[DFT (LDA)] Ag2CuSnS4 (I-42m) (remark: doubtful: it includes the strain energy of another functional's geometry): formation energy = -0.28 eV/atom